{"compound": "normal Al-O bond near the interface of a-Al2O3 on a-InGaZn4O7", "system": "0.9 Å into the amorphous Al2O3 from interface 1, total charge 0, reaction: Al-O + H2 → Al-H + H-O", "method": "r2SCAN + transition-state theory with a kT/h prefactor", "remark": "one path at one site in one model; not checked against measurements", "base-10 logarithm of the reverse rate constant (s⁻¹) including zero-point energy at 125 °C": 9.0, "base-10 logarithm of the reverse rate constant (s⁻¹) including zero-point energy at 400 °C": 10.8}
{"compound": "low quartz (SiO2)", "system": "Pt_i defect, lowest formation energy configuration for each q", "method": "HSE", "remark": "not checked against measurements", "dΔE_f/dε for (001) in-plane biaxial strain (positive in tension), q = +2, εF = 0 at the VBM [meV/%]": -58, "rate of change of the formation energy with uniaxial-stress tensile strain along [100], q = +2, Fermi energy at the valence band edge, lowest value over orientations [meV/%]": -69, "formation energy change per unit tensile strain under [100] uniaxial stress, highest value over orientations, q = +2, EF at the valence band maximum [meV/%]": -6}
{"compound": "Hf_ad on Al-terminated D0_22-Al3Hf(101)", "system": "unreconstructed surface, lowest-energy termination", "method": "GGA-PBEsol", "remark": "not checked against measurements; its lowest form is Hf on Al's site plus Al adatom", "E_form^eff (T = 300 °C, vs. bulk crystal at exact stoichiometry) [eV]": 1.52}
{"compound": "ferroelectric o-phase (Pca21) Hf0.5Zr0.5O2 (001) layer between two grounded Ti-terminated TiN (111) contacts", "system": "8 cation planes thick, ordered alloy, rock-salt TiN strained to fit the film, abrupt single-domain model, polarization counted from cubic fluorite, with 1/2 O removed for each outermost cation at its top interface, at the bottom electrode", "method": "spin-polarized r2SCAN+rVV10 on geometries relaxed without spin", "remark": "the same calculation in r2SCAN+rVV10 missed its lab check; includes any change in the interface's bonding", "change in electron Schottky barrier height on polarization reversal (P away from minus toward the electrode) [eV]": 0.30}